Computed values

We ran ωB97X-D3(BJ) on the gas-phase protolysis MnCp2 + CH3OH → Mn(CH3O)Cp + CpH (remark: a ground state's spin is unsure) and found that its r(Mn–C) of the reacting bond in the first reactant is 2.39 Å, its first-reactant Mayer bond order for the Mn–C bond that undergoes reaction is 1.41 and its first reactant's Hirshfeld charge on manganese is 0.37 e.